Computed values

r2SCAN+rVV10//rev-vdW-DF2 predicts that the reaction AlH3(N(CH3)3)* → AlH2(N(CH3)3)* + H* on Mo(110) precovered with 2.9 (CH3)3CN per nm² (periodic surface cell of 1.75 square nanometres) (remark: the same calculation in rev-vdW-DF2 missed its lab check on clean surfaces' barriers) has a transition-state energy relative to the gas-phase reactant of -2.88 eV.